Computed values

- palladium: BLYP Pd spin moment 0.34 μ_B